First-principles data

r2SCAN meta-GGA predicts that MnP-type PdSi has a density of states within about 0.2 eV of the Fermi level of 0.262 states/eV per atom.
DFT (PBEsol) predicts that Sb substituting for Si (site 1 of 2) in SnGe3Si2N8 (Pm) (1 in 4) has a lattice constant a of 7.974 Å, a lattice constant b of 3.148 Å, a lattice constant c of 8.207 Å, a mean distance from the doped site to its 4 nearest neighbours of 2.072 Å and a change in volume per atom of 4.882 %.